We ran MACE-MPA-0+D3(BJ) (machine-learned potential) on ZrSn2S2Se4 (P3m1) (under uniaxial strain of +2.4% in the [0001] direction) (remark: without LO-TO splitting) and found that its highest zone-center phonon frequency is 310 cm-1.